{"compound": "SiCl2I⁻ + I dissociation channel of electron attachment to an isolated SiCl2I2 molecule", "method": "PBE0-D3(BJ)//ωB97X-D3(BJ)", "remark": "not checked against measurements", "thermochemical threshold energy at 0 K [eV]": 0.02}